Within HSE06@PBE, InNbO4 (Cmmm) (+1% (001) biaxial strain) is found to have a computed direct band gap of 3.973 eV.
Within PBE0@PBE, ZrPtS4 (C2/m) (+0.8% uniaxial strain along [001]) is found to have a computed direct band gap of 2.202 eV.
Within HSE06@PBE, CuAu-ordered InGaP2 (P-4m2) (+2% biaxial strain in the (001) plane) is found to have a computed direct band gap of 1.341 eV. Experiment gives unstrained Ga0.5In0.5P (alloy, F-43m) a band gap of 1.92 eV (298 K, totally disordered alloy, near 1:1 Ga:In).
CdSnS2 (P3m1) was studied in PBEsol, where its computed direct band gap equals 1.222 eV.
ordered W0.5Mo0.5S2 (P-6m2) (uniaxially strained by -1.2% along [11-20]) was studied in PBE0@PBE, where its computed direct band gap equals 2.850 eV. Experiment gives unstrained W0.5Mo0.5S2 (alloy, P63/mmc) a smallest direct gap of 1.86 eV (300 K, A exciton transition energy, exciton binding not added).
Within PW91, Mg3SnSi2N6 (P31m) (+2% (11-20) biaxial strain) is found to have a computed direct band gap of 0.302 eV.
Sn2GeSiO8 (Pm) (+1% biaxial strain in the (001) plane) was studied in HSE06@PBE, where its computed direct band gap equals 2.817 eV.
Within r²SCAN+SOC, ordered Hf0.75Zr0.25O2 (I-42m) (at the lattice parameters of Hf3TiO8) is found to have a computed direct band gap of 5.093 eV.